Simulation summary

MoHfFeAl in P4mm by WC -> total magnetic moment per atom 0.25 Bohr magnetons per atom
MnRh2 in C2/m by PBEsol (remark: not the ground state) -> total magnetic moment per atom 0.88 Bohr magnetons per atom
FeB2 in P6/mmm by optB88-vdW -> total magnetic moment per atom 0.26 Bohr magnetons per atom
FePtPdCu in F222 by r2SCAN+rVV10 -> total magnetic moment per atom 1.00 Bohr magnetons per atom
CrTiSi3C5 in P3m1, (0001) biaxial strain, ε_∥ = +1%, ε_⊥ = 0 by HSE06 -> total magnetic moment per atom 0.20 Bohr magnetons per atom
CoPd2Ni in P4/mmm by HSE06 (remark: doubtful: it relaxed to a cell whose proportions differ from the given one's by over 8%) -> total magnetic moment per atom 0.96 Bohr magnetons per atom
AlNiF6 in R-3, on the lattice of CrNiF6 by PBEsol (remark: doubtful: two programs disagree under PBEsol) -> total magnetic moment per atom 0.38 Bohr magnetons per atom
FePtNi10 in C2/m, uniaxial strain ∥ [010]: -0.8% by HISS -> total magnetic moment per atom 1.05 Bohr magnetons per atom